Q: What does WC give for Ba<sub>3</sub>ZrTi<sub>2</sub>O<sub>9</sub> in Amm2 ((100) in-plane biaxial strain of +3%, no out-of-plane cell relaxation)?
A: The m<sub>e</sub>* is 0.92 m₀.

Task: estimate the DFT (PBE) result for CsNaCl₂ in Cmcm.
Answer: m<sub>e</sub>* 0.42 m₀